{"formula": "wurtzite GaN", "sg": "P63mc", "case": "Cu on Ga's site, charge 0, spin 1, about Cs symmetry, nucleus: Ga with 4 N at 1.94 to 1.95 Å, 3.23 Å from the atom with the most spin, mean of 2 alike", "xc": "DFT-HSE06", "remark": "the isotropic part lacks core polarization", "principal ⁶⁹Ga hyperfine value (smallest in size) [MHz]": -23.8, "principal ⁶⁹Ga hyperfine value (middle in size) [MHz]": -24.9, "principal ⁶⁹Ga hyperfine value (largest in size) [MHz]": -26.2}
{"formula": "bare Mo(110)", "case": "trimethylindium adsorbed, 1.12 nm² cell", "xc": "r²SCAN+rVV10", "molecular adsorption energy (negative if bound) [eV]": -0.73}
{"formula": "layered hexagonal phase of AlN with a lanthanum cation fraction of 8.33%, constrained to stay flat", "case": "zero stress, one Al44La4N48 special quasirandom structure (SQS)", "xc": "r²SCAN+rVV10", "mean Bader charge of Al [e]": 2.51, "mean Bader charge of La [e]": 1.78, "mean Bader charge of N [e]": -2.45}
{"formula": "a vacancy of O at the 180° domain wall on (100) in polar orthorhombic (Pca21) Hf0.5Zr0.5O2", "case": "with the tetragonal pattern kept and the polar layers in register, cations ordered in planes that alternate along c, charge 0, defect at (0.25, 0.25, 0.25) of the non-polar parent's cell, 4-fold O site, one defect per 51 Å² of wall", "xc": "HSE06 on r²SCAN+rVV10 geometries", "remark": "not checked against measurements; the fixed cell favours places midway through a step", "binding energy to the wall (positive if they attract) [eV]": 0.005}
{"formula": "InGaZnO4 (amorphous, low density, 5.53 g/cm³)", "case": "Ga atom (bonded to 4 O; 2.94 Å from the defect) at interstitial H (charge -1; as a hydroxyl; nearest metals In at 2.5 Å, In at 2.7 Å, Ga at 2.9 Å, In at 3.0 Å and Ga at 3.0 Å)", "xc": "HSE06 on r²SCAN geometries", "remark": "such values missed their lab check; a learned potential made the glass; it may ionize in a larger cell; metals trap two of the electrons, and in HSE06 such forms are almost never as stable as charge +1", "quadrupole coupling C_Q of ⁷¹Ga [MHz]": -8.1}
{"formula": "MoCl5-reacted AlN(0001) (N-H* → N-MoCl4*, HCl byproduct) with an initial termination of NH2 on 3/4 and NH3 on 1/4 of the top Al sites", "case": "reaction MoCl4* + H2 → MoHCl3* + HCl, supercell area 1.00 nm², p_gas = 10 Pa", "xc": "transition-state theory on HSE06-D3(BJ)//r²SCAN+rVV10", "remark": "not checked against measurements; the polar slab has an unscreened field; the precursor's own reaction is doubtful", "Arrhenius activation energy of the reaction from the adsorbed state (250 °C) [eV]": 1.29, "log10 of the rate constant of the reaction from the adsorbed state in s⁻¹ (250 °C)": -2.3, "log10 of the reverse rate constant in s⁻¹ (250 °C)": 5.1, "Arrhenius activation energy of desorption of the gaseous product (250 °C) [eV]": 0.36, "log10 of the rate constant of desorption of the gaseous product in s⁻¹ (250 °C)": 11.6, "log10 of the reaction probability per collision (250 °C)": -15.1}
{"formula": "Dy-doped wurtzite GaN with Dy on 25% of cation sites", "case": "zero stress, single Ga36Dy12N48 SQS, monodomain state", "xc": "DFT-r2SCAN", "remark": "not checked against measurements", "elastic constant C11 [GPa]": 259, "elastic constant C12 [GPa]": 126, "elastic constant C13 [GPa]": 113, "elastic constant C33 [GPa]": 252, "elastic constant C44 [GPa]": 70}
{"formula": "formerly bare TiN(100) after exchanging 8.4 N per nm² for O at 2 O per N", "case": "reaction N(surface) + O2(g) → 2 O(surface) + 1/2 N2(g), 0.71 nm^2 surface supercell", "xc": "rev-vdW-DF2//r²SCAN+rVV10", "remark": "not checked against measurements; a rebuilt layer, which a real surface needn't reach", "mean reaction energy (from zero up to this coverage) [eV]": -6.09}
{"formula": "amorphous Si3N4 with surface densities of 4.3 NH2 and 4.3 NH per nm²", "case": "reaction [C5H7O2]* + Ru(EtCp)2 → EtCp* + [C5H7O2]Ru(EtCp) (Ru(EtCp)2 = bis(ethylcyclopentadienyl)ruthenium) at a full inhibitor layer of acetylacetone (enol) (bound by Hacac + NH2* → C5H7O2* + NH3; 3.4 per nm²), less one molecule per cell,, supercell area 1.16 nm², p_gas = 10 Pa", "xc": "transition-state theory on r²SCAN+rVV10", "remark": "not checked against measurements; from a constrained structure, not a true saddle; its edge-sharing tetrahedra may be unusually reactive; one patch of a glass that a learned potential made; the final products' energy is unknown; the slab has a lower form; with estimated vibrations", "log10 of the net rate per site in s⁻¹, ignoring competing reactions (150 °C)": -70.2, "log10 of the net rate per site in s⁻¹, ignoring competing reactions (250 °C)": -57.1, "log10 of the net rate per site in s⁻¹, ignoring competing reactions (350 °C)": -48.1}
{"formula": "tetragonal P42/nmc Hf0.5Zr0.5O2 with Mg substituting 3.12% of the cation sites and charge-compensating vacancies on 1.56% of the O sites", "case": "Zr16Hf15MgO63 SQS supercell, one configuration, matched to the polar phase's (001) plane at -2% biaxial strain, own lowest-energy orientation", "xc": "r²SCAN+rVV10", "density [g/cm³]": 8.147, "effective polar phonon frequency [cm-1]": 195}
{"formula": "the gas-phase dissociation ZrCl4(CO) → ZrCl3(CO) + Cl", "xc": "r²SCAN-D4//ωB97X-D3(BJ)", "remark": "not checked against measurements", "bond dissociation energy at 0 K [eV]": 4.34}
{"formula": "[VCl2(H2O)4] in water", "case": "octahedral, spin multiplicity 4", "xc": "ωB97M-V/SMD//B3LYP-D4 with no outer waters", "intrinsic atomic orbital charge on V [e]": 1.04, "mean intrinsic atomic orbital charge per Cl ligand [e]": -0.76, "mean intrinsic atomic orbital charge per water ligand [e]": 0.12, "intrinsic atomic orbital charge on the most positive H [e]": 0.428, "spin population on V": 2.94}
{"formula": "CaHfO3 (perovskite)", "case": "Pnma, stress-free, axes apc ≤ bpc ≤ cpc", "xc": "r²SCAN+rVV10", "remark": "not checked against measurements; from finite fields, so perhaps 2-3% low", "optical permittivity along a": 4.01, "optical permittivity along b": 4.09, "optical permittivity along c": 4.09}
{"formula": "amorphous HfO2 between W(110) electrodes", "case": "mean line of the regular O atoms 3 to 5.5 Å from the metal in the amorphous HfO2 in a stack", "xc": "LAK ΔSCF on r²SCAN geometries", "remark": "one small model of the interface; the stack has a lower, rebuilt form; the oxide's binding energies are probably too high", "core-level O 1s binding energy (from the Fermi level, calibrated to one measured line) [eV]": 530.71}
{"formula": "wurtzite BeO", "sg": "P63mc", "case": "S on O's site, neutral", "xc": "DFT-r2SCAN", "distance from S to Be (the 3 nearest Be) [Å]": 1.91, "stretching force constant between S and Be (the 3 nearest Be) [eV/Å²]": 11.4, "distance from S to Be (the 4th nearest Be) [Å]": 1.94, "stretching force constant between S and Be (the 4th nearest Be) [eV/Å²]": 10.0}
{"formula": "the gas-phase oxidative addition Ru(CO)4 + H2 → RuH2(CO)4", "xc": "PBE0-D3(BJ)//ωB97X-D3(BJ)", "remark": "the same calculation in ωB97M-V missed its lab check on transition metals' reaction enthalpies", "reaction enthalpy at 298 K [kJ/mol]": -107.0}
{"formula": "clean (111) surface of rhodium", "case": "O atom (in CHO2; bonded to C, and to Rh of the surface) of reacted HCOOH (split into CHO2 (on Rh) and H (on Rh)), adsorbate coverage of 1.01 per nm²", "xc": "r²SCAN ΔSCF on r²SCAN+rVV10 geometries", "remark": "other products may be lower", "core-level O 1s binding energy (from the Fermi level, calibrated to one measured line) [eV]": 530.94}
{"formula": "CF2 on the hydroxylated (111) surface of cubic bixbyite In2O3, 3.4 bridging OH nm⁻²", "case": "coverage 0.56 × 10¹⁴ cm⁻², molecular state", "xc": "r²SCAN+rVV10", "remark": "electrons probably enter the slab's conduction band, so it's sensitive to the cell and method; a lower structure may have been missed; a bond of the surface opens", "nonlocal dispersion term of the adsorption energy [eV]": -0.21, "zero-point energy change on adsorption [eV]": 0.15, "highest harmonic wavenumber of the adsorbate [cm-1]": 1198}
{"formula": "gas-phase dissociation SiF3(hfac)⁻ → SiF2(hfac)⁻ + F", "case": "hfac: hexafluoroacetylacetonato", "xc": "ωB97M-V//ωB97X-D3(BJ)", "remark": "not checked against measurements", "dissociation energy at 0 K [eV]": 5.03}
{"formula": "amorphous 5:1:3 indium-gallium-zinc oxide", "case": "Zn atom (with a share of the trapped electrons; neighbours O at 1.97, 1.97 and 2.03 Å; nearest metal In at 2.56 Å; 4.59 Å from the defect) at interstitial H (charge -1; as a hydroxyl; nearest metals Zn at 2.7 Å, In at 2.8 Å, In at 2.8 Å, In at 2.8 Å and Zn at 2.9 Å)", "xc": "r²SCAN ΔSCF", "remark": "not checked against measurements; a learned potential made the glass; it may ionize in a larger cell; metals trap two of the electrons, and in HSE06 such forms are almost never as stable as charge +1; includes a lasting rearrangement of the glass; without the cell's charged background, about 0.2 eV higher per unit of positive charge", "core-level Zn 2p binding-energy shift (relative to its element's mean in the defect-free film) [eV]": -0.09}
{"formula": "Tc–Ag pair (neutral atoms, isolated)", "case": "most stable electronic state found within the spin-unrestricted approach", "xc": "scalar-relativistic LDA", "remark": "unlike r2SCAN's", "net number of unpaired spins (1.5 Å apart)": 2}
{"formula": "freestanding (111)-oriented ZrO2 thin film 6 cation layers thick, cut from the ferroelectric orthorhombic Pca2_1 phase", "case": "bulk polarization along c, pristine surfaces", "xc": "r²SCAN on r²SCAN+rVV10 geometries", "remark": "not checked against measurements", "energy of the crystal that it was cut from relative to the bulk monoclinic (P21/c) phase [meV per cation]": 50.0, "vacuum level at the polarization's positive face minus that at its negative face [eV]": -1.84}
{"formula": "CH3C(O)CHC(CH2)O adsorbed on the Si-terminated NiSi2(111) surface", "xc": "rev-vdW-DF2", "net Bader charge on the adsorbate [e]": -1.59, "work function change on adsorption (one adsorbate per 1.15 nm²) [eV]": -0.24, "highest harmonic wavenumber of the adsorbate [cm-1]": 3169}
{"formula": "Sc-doped wurtzite GaN with Sc on 25% of cation sites", "case": "(0001) layer biaxially strained by +3%, one Ga36Sc12N48 quasirandom cell, no configurational averaging", "xc": "DFT-PBEsol", "remark": "not checked against measurements", "lattice constant a [Å]": 3.366, "lattice constant c [Å]": 5.049}